DFT results

[GGA-PBE] Fe3Co in Cmmm, No. 65, (010) surface plane, 6.0 Å thick layer: surface formation energy = 2.39 J/m²
[GGA-PBEsol] Mn3Sn in P63/mmc, (0001) surface, 4.2 Å film: surface formation energy = 1.83 J/m²
[rigid-ion Morse (force field)] MgZn2O3 in Imm2, No. 44, (010) surface plane, 4.9 Å thick layer: surface formation energy = 1.29 J/m²
[PET-MAD-S 1.6+D3(BJ) (machine-learned potential)] Ag3Cl2Br in Immm, No. 71, (100) surface plane, 6.0 Å thick layer: surface formation energy = 0.56 J/m²